Calculated properties

With rVV10, we obtain for a sheet of AsSb₃Se₃Te₃ a theoretical smallest valence-to-conduction band gap at the same k-point of 0.767 eV.
Calculations on BaCa₂PAs (space group P4mm) (+1.6% biaxial strain in the (100) plane, other dimensions held) with PBE yield a theoretical smallest valence-to-conduction band gap at the same k-point of 1.706 eV.